First-principles data

Compound & Space group & Case & Method & Density of electronic states g(E) within roughly 0.4 eV on either side of the Fermi level [states/eV per atom] \\
\hline
Li$_{2}$AuGe & F-43m, No. 216 & neutral lithium antisite on the gold site ($\mathrm{Li_{Au}}$), 32-atom host supercell & DFT-r2SCAN & 0.248 \\